Simulation summary

We ran r2SCAN+rVV10 on Rb3SeF (space group Pm-3m) and found that its mean atomic volume is 30.2 A^3/atom.

We ran DFT (r2SCAN) on Sc3Co2Ag (space group P4/mmm, #123) and found that its net magnetic moment μ is 0.00 μ_B/atom.

When Ti2PS10 (space group P21212, #18) is calculated with r2SCAN+rVV10, the second-order elastic constant C44 is 5.4 GPa, the second-order elastic constant C55 is 14.1 GPa and the second-order elastic constant C66 is 11.1 GPa.

We ran DFT (r2SCAN) on LaRh6GeSb3 (space group P-6m2, #187) and found that its number of 4s electrons per germanium atom in filled states is 1.4, its barycentre of the filled part of the Ge 4s band referenced to the Fermi energy is -9.73 eV, its number of 4p electrons per germanium atom in filled states is 2.7, its barycentre of the filled part of the Ge 4p band referenced to the Fermi energy is -4.39 eV, its number of 5s electrons per antimony atom in filled states is 1.5 and its barycentre of the filled part of the Sb 5s band referenced to the Fermi energy is -10.54 eV.

When W2Rh3Ir3 (space group P-6m2, #187) is calculated with DFT (r2SCAN), the reflectance at a wavelength of 450 nm is 63 %, the reflectance at a wavelength of 550 nm is 62 %, the reflectance at a wavelength of 633 nm is 59 % and the reflectance at a wavelength of 650 nm is 58 %.

We ran DFT (r2SCAN) on Sr4GaSn (space group C2/c, #15) and found that its number of 5p electrons per tin atom in filled states is 4.4 and its barycentre of the filled part of the Sn 5p band referenced to the Fermi energy is -1.41 eV.

When Na3Mg2SbSe6 (space group C2/m, #12) is calculated with DFT (r2SCAN), the mean Bader charge on sodium atoms is 0.85 e, the mean Bader charge on magnesium atoms is 1.68 e, the mean Bader charge on antimony atoms is 1.36 e and the mean Bader charge on selenium atoms is -1.21 e.

We ran r2SCAN+rVV10 on PtInF6 (space group C2/m, #12) and found that its d_NN(Pt–F) is 1.99 angstrom and its d_NN(In–F) is 2.00 angstrom.

We ran DFT (r2SCAN) on AgFeCr4Se8 (space group F-43m) and found that its bulk-to-shear modulus ratio is 2.63, its longitudinal sound velocity is 4.47 km/s, its transverse speed of sound is 2.25 km/s, its average speed of sound is 2.52 km/s, its Debye temperature is 271 K and its glass limit of κ_lat is 0.65 W/(m·K).

We ran DFT (r2SCAN) on FeTh2Se5 (space group C2/c, #15) and found that its conduction-band effective mass along b is 5.0 mₑ, its m_n* at 3° to the bc-plane normal is 5.2 mₑ and its effective mass of electrons at an angle of 3° to the crystallographic c axis is 8.1 mₑ.

When Na2PtH8 (space group C2/m, #12) is calculated with hybrid DFT (HSE06), the calculated smallest direct gap is 5.69 eV, the calculated E_gap with SO coupling is 5.35 eV and the calculated minimum direct band gap with spin-orbit coupling is 5.57 eV.

When Sc4Hf3O12 (space group P-1, #2) is calculated with DFT (r2SCAN), the effective electron mass at 17° to the [10−1] direction is 2.4 mₑ, the effective electron mass at 22° to the [1−10] direction is 3.0 mₑ and the effective electron mass at 26° to the [111] direction is 6.1 mₑ.

We ran DFT (r2SCAN) on Ti2PdC (space group P63/mmc, #194) and found that its resistivity–mean free path product along the worst axis is 12.3 ×10⁻¹⁶ Ω m².

When Mg5Ag6Ga (space group Immm, #71) is calculated with DFT (r2SCAN), the d_NN(Ag–Ga) is 2.77 angstrom and the d_NN(Mg–Ag) is 2.82 angstrom.

When Li6Ni2O7 (space group P-1, #2) is calculated with r2SCAN+U, the calculated band gap is 0.93 eV.

We ran DFT (r2SCAN) on MoNiPt (space group Imm2, #44) and found that its mean Bader charge on molybdenum atoms is 0.90 e, its mean Bader charge on nickel atoms is -0.08 e and its mean Bader charge on platinum atoms is -0.82 e.